Computed values

argutite (germania), sulfur interstitial, in the lowest form on its migration path
functional: HSE06
remark: a rival form or path lies close; not checked against measurements
lowest principal value of the elastic dipole (positive if it expands the crystal) (charge 0): 18.1 eV
middle principal value of the elastic dipole (positive if it expands the crystal) (charge 0): 27.5 eV
highest principal value of the elastic dipole (positive if it expands the crystal) (charge 0): 54.3 eV

wurtzite beryllium oxide in P6_3mc, lithium substitutional on beryllium adjacent to a lithium substitutional on beryllium, in its lowest form at each charge
functional: HSEsol
remark: not checked against measurements
lowest principal value of the elastic dipole (positive if it expands the crystal) (charge 0): 4.8 eV
middle principal value of the elastic dipole (positive if it expands the crystal) (charge 0): 20.1 eV
highest principal value of the elastic dipole (positive if it expands the crystal) (charge 0): 23.5 eV

wurtzite gallium nitride, beryllium substitutional on gallium adjacent to the fluorine interstitial, in its lowest form at each charge
functional: DD-r2SCAN
remark: not checked against measurements
lowest principal value of the elastic dipole (positive if it expands the crystal) (charge 0): -2.4 eV
middle principal value of the elastic dipole (positive if it expands the crystal) (charge 0): -0.2 eV
highest principal value of the elastic dipole (positive if it expands the crystal) (charge 0): 14.8 eV

zircon-type ZrSiO4, lanthanum substitutional on zirconium adjacent to a phosphorus substitutional on silicon, in its lowest form at each charge
functional: DD-r2SCAN
remark: not checked against measurements
lowest principal value of the elastic dipole (positive if it expands the crystal) (charge 0): 19.5 eV
middle principal value of the elastic dipole (positive if it expands the crystal) (charge 0): 23.9 eV
highest principal value of the elastic dipole (positive if it expands the crystal) (charge 0): 24.2 eV

monoclinic ZrO2 in P21/c, Ca on Zr's site next to Ta on Zr's site, in its lowest form at each charge
functional: HSE06
remark: the supercell may bias an open shell's anisotropy; not checked against measurements
lowest principal value of the elastic dipole (positive if it expands the crystal) (charge -2, Fermi level at the valence band top): 0.4 eV
middle principal value of the elastic dipole (positive if it expands the crystal) (charge -2, Fermi level at the valence band top): 5.6 eV
highest principal value of the elastic dipole (positive if it expands the crystal) (charge -2, Fermi level at the valence band top): 12.7 eV

zinc-blende GaAs in F-43m, interstitial Fe, in its lowest form at each charge
functional: HSE06
lowest principal value of the elastic dipole (positive if it expands the crystal) (charge +1, Fermi level at the valence band top): 3.6 eV
middle principal value of the elastic dipole (positive if it expands the crystal) (charge +1, Fermi level at the valence band top): 3.6 eV
highest principal value of the elastic dipole (positive if it expands the crystal) (charge +1, Fermi level at the valence band top): 4.8 eV

diamond cubic silicon, aluminum–vacancy pair, in its lowest form at each charge
functional: HSE06
remark: the spin is unsure
lowest principal value of the elastic dipole (positive if it expands the crystal) (charge -1, Fermi level at the valence band top): -23.7 eV
middle principal value of the elastic dipole (positive if it expands the crystal) (charge -1, Fermi level at the valence band top): -6.6 eV
highest principal value of the elastic dipole (positive if it expands the crystal) (charge -1, Fermi level at the valence band top): -6.6 eV

carbon (C) in Fd-3m, substitutional boron impurity adjacent to a substitutional beryllium impurity, in its lowest form at each charge
functional: HSE06
remark: the pair may not be bound
lowest principal value of the elastic dipole (positive if it expands the crystal) (charge -2, Fermi level at the valence band top): 10.4 eV
middle principal value of the elastic dipole (positive if it expands the crystal) (charge -2, Fermi level at the valence band top): 20.6 eV
highest principal value of the elastic dipole (positive if it expands the crystal) (charge -2, Fermi level at the valence band top): 20.6 eV

cubic Y2O3 in Ia-3, F on O's site next to Zr on Y's site, in its lowest form at each charge
functional: DD-r2SCAN
remark: not checked against measurements
lowest principal value of the elastic dipole (positive if it expands the crystal) (charge 0): -3.0 eV
middle principal value of the elastic dipole (positive if it expands the crystal) (charge 0): 1.2 eV
highest principal value of the elastic dipole (positive if it expands the crystal) (charge 0): 3.3 eV

rutile tin dioxide in P4_2/mnm, osmium substitutional on tin, in its lowest form at each charge
functional: r²SCAN
remark: not checked against measurements
lowest principal value of the elastic dipole (positive if it expands the crystal) (charge +2, Fermi level at the valence band top): -8.0 eV
middle principal value of the elastic dipole (positive if it expands the crystal) (charge +2, Fermi level at the valence band top): -7.0 eV
highest principal value of the elastic dipole (positive if it expands the crystal) (charge +2, Fermi level at the valence band top): -1.1 eV

4H-SiC in P63mc, N on C's site next to Ti on Si's site, in its lowest form at each charge
functional: HSE06
remark: not checked against measurements
lowest principal value of the elastic dipole (positive if it expands the crystal) (charge 0): -0.4 eV
middle principal value of the elastic dipole (positive if it expands the crystal) (charge 0): 7.6 eV
highest principal value of the elastic dipole (positive if it expands the crystal) (charge 0): 10.7 eV

rhombohedral LAO in R-3c, calcium substitutional on lanthanum adjacent to an oxygen monovacancy, in its lowest form at each charge
functional: DD-r2SCAN
remark: rough, as the host's stress is far from linear; not checked against measurements
lowest principal value of the elastic dipole (positive if it expands the crystal) (charge +1, Fermi level at the valence band top): -6.4 eV
middle principal value of the elastic dipole (positive if it expands the crystal) (charge +1, Fermi level at the valence band top): -2.5 eV
highest principal value of the elastic dipole (positive if it expands the crystal) (charge +1, Fermi level at the valence band top): -2.1 eV